{"formula": "Ti2CoAl3", "sg": "#194", "case": "Ru_Co, 25% Ru", "xc": "PBEsol+DMFT", "largest lasting moment of a d shell in the paramagnet [μB]": 0.417, "largest instantaneous moment of a d shell [μB]": 1.669}